DFT results

We ran r2SCAN meta-GGA on the TbIrGa3(212) surface [No. 62] and found that its surface energy is 1.35 J m-2.